{"compound": "Cd3Te2S", "space_group": "P3m1", "method": "an optimally tuned hybrid (PBE-based)", "tuned fraction of short-range exact exchange [%]": 35.2, "Wannier spread Ω of the orbital used for tuning [Å²]": 3.51}
{"compound": "Ca4HfN4 (calcium hafnium nitride)", "space_group": "P-1", "system": "(111) surface plane", "method": "r²SCAN", "surface energy per unit area [J/m2]": 1.2}
{"compound": "LaZrTa3O11 (lanthanum zirconium tantalum oxide)", "space_group": "C2", "system": "(001) surface plane", "method": "r2SCAN+rVV10", "remark": "from the mean of two faces 0.9 eV apart", "semilocal EA [eV]": 4.01, "semilocal ionization energy [eV]": 7.88}
{"compound": "Cs3SrCu4S8O32", "space_group": "P1", "method": "r2SCAN+U", "calculated E_gap [eV]": 0.5}
{"compound": "La4Zn3O9", "space_group": "P21/c", "method": "GGA-PBEsol", "net magnetic moment μ [Bohr magnetons per atom]": 0.0}
{"compound": "Y5Ge3 (yttrium germanide)", "space_group": "P63/mcm", "method": "r2SCAN+rVV10", "net magnetic moment μ [Bohr magnetons per atom]": 0.0}
{"compound": "pyrite-type MgSe2", "space_group": "Pa-3", "system": "(100) surface", "method": "the study of adsorption in HSE06 (starting from r2SCAN's structures)", "HSE06 adsorption energy of CO [eV]": -0.32}
{"compound": "CsNa3Li12Si4O16", "space_group": "I4/m", "method": "r²SCAN", "net magnetic moment μ [Bohr magnetons per atom]": 0.0}
{"compound": "Zr2Al3 intermetallic", "space_group": "Fdd2", "system": "(110) surface plane", "method": "r2SCAN+rVV10", "surface energy per unit area [J/m2]": 2.1}
{"compound": "HfNiGa intermetallic", "space_group": "P-62m", "method": "r²SCAN", "mean atomic volume [Å³ per atom]": 15}
{"compound": "Y3Ga3Si (yttrium gallium silicide)", "space_group": "Imm2", "method": "r²SCAN", "mass density [g/cm^3]": 5.42, "formation energy with respect to competing phases [meV atom⁻¹]": 33, "crystal binding energy relative to isolated atoms [eV atom⁻¹]": 4.44, "total DOS at the Fermi energy [per eV per atom]": 0.44}
{"compound": "LaNi2Cu2Al intermetallic", "space_group": "Cmmm", "system": "(201) surface plane, non-spin-polarized", "method": "r²SCAN", "vacuum work function [eV]": 3.5}